Calculated properties

Task: estimate the MS2 result for Cu2ZnI4 [I-42m] (remark: doubtful: it includes the strain energy of another functional's geometry).
Answer: E_f -0.4 eV per atom

Q: What does PET-OMAD-S (machine-learned potential) give for BaAg3Ge [I4mm, no. 107]?
A: The E_f is -0.2 eV per atom.

Q: What does HSE06 give for PtAl4 [R-3m, no. 166] (remark: doubtful: it includes the strain energy of another functional's geometry)?
A: The E_f is -0.4 eV per atom.

Task: estimate the LDA result for KMgSb [P4/nmm, no. 129].
Answer: E_f -0.6 eV per atom